Within r²SCAN, F<sub>6</sub>TiTl<sub>2</sub> (P-3m1) is found to have a crystal density of 6.53 g/cm3, a formation energy ΔE<sub>cp</sub> relative to the most competing phases of -41 meV per atom and an atomization energy per atom of 4.57 eV per atom.
MgSO4 (I41/amd) was studied in r²SCAN, where its crystal density equals 3.27 g/cm3, its formation energy ΔE<sub>cp</sub> relative to the most competing phases equals 73 meV per atom and its atomization energy per atom equals 4.72 eV per atom. Experimentally, MgSO4 (orthorhombic) has a density of 2.93 g/cm³. Experimentally, MgSO4 (phase not stated) has a cohesive energy of 4.668 eV per atom (from formation enthalpy).
Within r2SCAN+rVV10, CuHfSe<sub>3</sub>Tl (Cmcm) is found to have a crystal density of 8.15 g/cm3, a formation energy ΔE<sub>cp</sub> relative to the most competing phases of -16 meV per atom and an atomization energy per atom of 4.54 eV per atom.
Within r²SCAN, HfS<sub>3</sub>Tl<sub>2</sub> (P2<sub>1</sub>/m) is found to have a crystal density of 7.29 g/cm3, a formation energy ΔE<sub>cp</sub> relative to the most competing phases of -12 meV per atom and an atomization energy per atom of 4.41 eV per atom.